Calculated properties

1. beta-Ga2O3 (C2/m), In on Ga's site next to Li on Ga's site, charge -1, spin 1/2, on the Ga site with 4 O at a mean 1.84 Å and the Ga site with 6 O at a mean 2.00 Å, about C1 symmetry, nucleus: O with 3 Ga at 1.85 to 1.95 Å, 2.76 Å from the atom with the most spin: r2SCAN on HSE06 geometries quadrupole coupling eQVzz/h of ¹⁷O 6.94 MHz, net spin on the atom (in its Voronoi cell) 0.017 electrons